ScTeCl (Cmcm, #63) by r2SCAN+rVV10 → net spin moment 0.0 μ_B/atom
rubidium potassium calcium hydride Rb3K8Ca2H7 (I4/mmm, #139) by r2SCAN → net spin moment 0.0 μ_B/atom
SiClF2 (P-1, #2) by r2SCAN+rVV10 → net spin moment 0.0 μ_B/atom
francium magnesium hydride Fr2MgH4 (C2/m, #12) by r2SCAN+rVV10 → net spin moment 0.0 μ_B/atom
half-Heusler TiRhSn by r2SCAN+rVV10 → net spin moment 0.3 μ_B/atom
yttrium selenide Y4Se5 (I4/m, #87) by r2SCAN → net spin moment 0.0 μ_B/atom
α-PbF2 (Pnma) by HSE06 → net spin moment 0.0 μ_B/atom
CaNiSi (Pnma) by r2SCAN → net spin moment 0.0 μ_B/atom
rock-salt InTe by PBE → net spin moment 0.0 μ_B/atom
intermetallic Ta3ReTc2 (Cmmm, #65) by r2SCAN → net spin moment 0.0 μ_B/atom
Ba2OS (R-3m, #166) by r2SCAN+rVV10 → net spin moment 0.0 μ_B/atom
Si5H4 (Imm2, #44) by r2SCAN → net spin moment 0.0 μ_B/atom